Calculated properties

* amorphous mixed oxide of indium, gallium and zinc in the atomic proportions 2:1:1, O atom (bonded to 2 In and 2 Ga at 1.99 to 2.17 Å), quenched sample no. 2, free of defects: LAK on r2SCAN geometries (remark: such values missed their lab check; a learned potential made the glass) quadrupole coupling C_Q of ¹⁷O 1.88 MHz
* corundum (alumina), nearest-neighbor O<sub>i</sub>–O<sub>i</sub> pair, ground-state structure at each charge state q: DD-r2SCAN (remark: not checked against measurements) relaxation volume (charge +2, Fermi level at the valence band top) 22.7 Å³, relaxation volume (charge +2, Fermi level at the conduction band bottom) 38.8 Å³
* Ti<sub>3</sub>AlC(001)/a-HfO<sub>2</sub>/Ti<sub>3</sub>AlC(001) stack, Al atom (bonded to 7 Ti at 2.73 to 2.89 Å and 2 Hf at 2.76 to 3.02 Å; in the electrode's outer plane) in a stack: r2SCAN ΔSCF (remark: atoms' shifts narrowly missed their lab check; one small model of the interface; the stack's own moments are left out) core-level Al 2p binding energy (from the Fermi level, calibrated to one measured line) 71.63 eV
* AlF<sub>3</sub> adsorbed on the Ir(111) surface: detailed balance with unit sticking on rev-vdW-DF2 (remark: this method missed its lab check on binding energies) log10 of the desorption rate constant in s⁻¹ (200 °C) 4.0, log10 of the desorption rate constant in s⁻¹ (300 °C) 6.1, log10 of the desorption rate constant in s⁻¹ (400 °C) 7.6
* Ni<sub>4</sub>LaSi (Cmmm), r2SCAN-optimized geometry with lattice parameters c < a < b: LAK + Boltzmann transport with a constant relaxation time (remark: the same calculation in r2SCAN missed its lab check on Hall coefficients for a constant mean free path) ordinary weak-field Hall coefficient at 295 K (negative if electron-like) (field along a) -0.352 ×10⁻¹⁰ m³/C, ordinary weak-field Hall coefficient at 295 K (negative if electron-like) (field along b) 0.378 ×10⁻¹⁰ m³/C, ordinary weak-field Hall coefficient at 295 K (negative if electron-like) (field along c) -3.38 ×10⁻¹⁰ m³/C, ordinary weak-field Hall coefficient at 295 K (negative if electron-like) (averaged over directions) -1.12 ×10⁻¹⁰ m³/C
* grain boundary diffusion of Ag along the Σ7 (321)[-111] symmetric tilt boundary in fcc Au: RPBE (remark: the same calculation in r2SCAN missed its lab check) energy of the substitutional Ag above the most stable state of Ag there 0.00 eV, energy of the pair of substitutional Ag and a vacancy on Au sites above the most stable state of Ag there 0.22 eV, energy of the Ag interstitial or interstitialcy above the most stable state of Ag there 0.53 eV
* bare Pnma-NiSi(010) (shortest cell edge along b), I atom (bonded to Si of the surface) of reacted HI (split into I (on Si) and H (on Si)), surface concentration Γ = 0.89 nm⁻²: RPBE ΔSCF on r2SCAN+rVV10 geometries (remark: its lab check passed, but had no case like this; the thin slab distorts; the surface is metastable, as it has a lower form; other products may be lower) core-level I 3d5/2 binding energy (from the Fermi level, calibrated to one measured line) 619.26 eV
* gaseous BCl(OiPr), name: chloro(isopropoxo)boron: ωB97X-D3(BJ) Hirshfeld charge on the B atom 0.11 e, Hirshfeld charge on the Cl atom -0.09 e, Hirshfeld charge on the isopropoxo ligand -0.02 e, Hirshfeld spin population on the B atom 0.74, Hirshfeld spin population on the Cl atom 0.14, Hirshfeld spin population on the isopropoxo ligand 0.12
* otherwise H-passivated (110) surface of Si, band of the Si-H stretch of SiH3 bonded to Ge (2 modes per cell) at the reacting site after the step Si2H6(g) → SiH3* + SiH3* (at two bonded surface atoms (bare Ge and bare Ge)), in-plane cell area of 1.3 nm²: rev-vdW-DF2 (remark: the product may have lower forms) mean length of the stretching bonds 1.490 Å
* La3Pd4Ge4 (Immm), r2SCAN structure, axes a < b < c: LAK + Boltzmann transport with a constant mean free path (remark: not checked against measurements) transverse orbital magnetoresistance Δρ/ρ (averaged over three axes, with field times mean free path at 100 T nm) 2.9 %, transverse orbital magnetoresistance Δρ/ρ (averaged over three axes, with field times mean free path at 1000 T nm) 68 %, longitudinal orbital magnetoresistance Δρ/ρ (averaged over three axes, with field times mean free path at 100 T nm) 1.0 %, longitudinal orbital magnetoresistance Δρ/ρ (averaged over three axes, with field times mean free path at 1000 T nm) 15 %
* gas-phase dissociation Mo(C4H6) → Mo + 1,3-C4H6, ligand: butadiene: B2GP-PLYP-D3(BJ)//ωB97X-D3(BJ) (remark: not checked against measurements; a ground state's spin is unsure) bond dissociation energy at 0 K 1.42 eV
* loss of one H atom from adsorbed CHOH to the surface, forming HCO* and H*, on Al-terminated CuAl<sub>2</sub>(001) (θ phase): r2SCAN+rVV10//rev-vdW-DF2 (remark: the same calculation in rev-vdW-DF2 missed its lab check) activation barrier from the adsorbed reactant 0.82 eV
* H-terminated Ge(111) (one H per surface Ge atom), etch step (*Ge)3GeH + H2O(g) + NH3(g) → (*Ge)3Ge(OH) + H2(g) + NH3(g) (H2O replacing H, with NH3 as the proton's relay), simulation cell of 1.25 nm²: r2SCAN+rVV10 (remark: its k-points omit Γ, so the gap may be too wide) lowest unoccupied level of the slab (after the step, with any gaseous product gone, relative to vacuum) -3.27 eV
* MgO (Fm-3m), B on Mg's site next to a vacancy of O, in its lowest form at each charge: hybrid DFT (HSE06) (remark: not checked against measurements) lowest principal value of the elastic dipole (positive if it expands the crystal) (charge +1, Fermi level at the valence band top) 0.3 eV, middle principal value of the elastic dipole (positive if it expands the crystal) (charge +1, Fermi level at the valence band top) 2.0 eV, highest principal value of the elastic dipole (positive if it expands the crystal) (charge +1, Fermi level at the valence band top) 8.4 eV
* a-InGaO (In:Ga = 1:5), Ga atom (neighbours O at 1.85, 1.88, 1.89 and 2.05 Å; nearest metal Ga at 2.71 Å; 1.48 Å from the defect) at an O vacancy (charge +1; the missing O was bonded to 3 Ga; nearest metals Ga at 1.5 Å, Ga at 1.9 Å, Ga at 2.1 Å, Ga at 3.2 Å and Ga at 3.5 Å): LAK on r2SCAN geometries (remark: not checked against measurements; a learned potential made the glass; the isotropic part lacks core polarization; this form is never the stable one in HSE06) isotropic ⁶⁹Ga hyperfine coupling 321 MHz, principal ⁶⁹Ga hyperfine value (smallest in size) 295 MHz, principal ⁶⁹Ga hyperfine value (middle in size) 299 MHz, principal ⁶⁹Ga hyperfine value (largest in size) 368 MHz
* dissociative electron ionisation of an isolated BCl<sub>2</sub>I molecule into BClI⁺, atomic chlorine and 2 outgoing electrons: r2SCAN-D4//ωB97X-D3(BJ) (remark: not checked against measurements) thermochemical threshold energy at 0 K 12.02 eV
* bare Mo(110), ordered monolayer of the thiol C11H24OS (R-SH → RS* + ½ H2, R = 11-hydroxyundecyl), 4.09 molecules per nm², 2 per cell: rev-vdW-DF2 (remark: this kind of calculation missed its lab check; such tilts were far too large) mean tilt of the tails from the surface normal 44 degrees
* V_O near the a-HfO<sub>2</sub>/a-InGaZnO<sub>4</sub> interface, 1.9 Å into the amorphous HfO2 from interface 1, total charge +1, reaction: H in the O vacancy → the vacancy + H on a nearby anion: DFT (r2SCAN) (remark: one path at one site in one model; only H's modes are counted; not checked against measurements) zero-point correction to the forward barrier (with hydrogen) -0.117 eV, zero-point correction to the forward barrier (with deuterium) -0.083 eV, zero-point correction to the reverse barrier (with hydrogen) -0.221 eV, zero-point correction to the reverse barrier (with deuterium) -0.157 eV, zero-point correction to the reaction energy (with hydrogen) 0.104 eV, zero-point correction to the reaction energy (with deuterium) 0.074 eV
* the gas-phase dissociation B(OH)2⁺ → B(OH) + OH⁺: ωB97M-V//ωB97X-D3(BJ) (remark: not checked against measurements) dissociation energy at 0 K 10.41 eV
* reaction Rh(acac)(cod)(g) + 67/2 H2O2(g) → Rh(s) + 13 CO2(g) + 43 H2O(g), acac: acetylacetonate, cod: 1,5-cyclooctadiene: CCSD(T) with measured sublimation enthalpies reaction enthalpy at 298 K -111.16 eV
* gaseous SiF3(dmae)⁺, doublet, rearranged, cation of: (2-dimethylaminoethoxy)trifluorosilane: ωB97X-D3(BJ) Hirshfeld charge on the Si atom 0.66 e, least positive Hirshfeld charge on one F atom -0.18 e, most positive Hirshfeld charge on one F atom -0.16 e, Hirshfeld spin population on the Si atom 0.00, Hirshfeld spin population on each F atom 0.00
* B* on Al(111), B areal density 2.0 nm⁻², minimum-energy site: r2SCAN+rVV10 on rescaled rev-vdW-DF2 geometries (remark: the same calculation in rev-vdW-DF2 missed its lab check on pure metals; a whole plane shifted sideways, so it may depend on the slab's size) adsorption energy (B taken from gaseous BH3 minus 3/2 H2, negative if exothermic) 0.63 eV
* amorphous Si3N4 with 4.3 NH2 and 4.3 NH per nm², tetrakis(ethylmethylamido)hafnium adsorbed on a full inhibitor layer of acetylacetone (enol) (bound by Hacac + NH2* → C5H7O2* + NH3; 3.4 per nm²), less one molecule per cell,, 1.16 nm² cell, gas at 10 Pa: transition-state theory on rev-vdW-DF2//r2SCAN+rVV10 (remark: not checked against measurements; crowded by its periodic images; one patch of a glass that a learned potential made; the slab has a lower form; with estimated vibrations) log10 of the equilibrium fractional coverage by the intact molecule, ignoring reactions (250 °C) -8.7
* amorphous mixed oxide of indium, gallium and zinc in the atomic proportions 1:1:2, O atom (neighbours Ga at 1.88 Å (which has 4 O), In at 2.06 Å (5 O), In at 2.19 Å (6 O)), quenched sample no. 2, free of defects: LAK ΔSCF on r2SCAN geometries (remark: not checked against measurements; a learned potential made the glass) core-level O 1s binding-energy shift (relative to its element's mean in the defect-free film) 0.16 eV